Computed values

We ran r²SCAN on r²SCAN+rVV10 geometries on a surface Pt atom (bonded to 9 Pt, and to Mo of the adsorbate; 0.1 Å above the adsorbate-free surface's top heavy atom; one of 2 alike) beside the adsorbed product of the step MoO2Cl* → MoO2* + Cl* (earlier: MoO2Cl2 dissociates at its bond to Cl) on bare Pt(111) (coverage 0.94 per nm²) (remark: the program warned about the relaxation's electronic state; the product may have lower forms) and found that its Bader charge of Pt (ground state) is -0.26 e and its Bader charge of Pt (with the core hole, counting its charge) is -0.20 e.